cubic intermetallic NiAg7Al8 (space group #221) | EAM (force field) (remark: doubtful: the cell and its end members may not have kept one structure) | energy relative to the composition-weighted average of NiAl and AgAl in their Pm-3m forms 17.92 meV atom⁻¹
cubic intermetallic NiAgAl2 (space group #225) | WC (remark: doubtful: it includes the strain energy of another functional's geometry) | energy relative to the composition-weighted average of NiAl and AgAl in their Pm-3m forms 42.26 meV atom⁻¹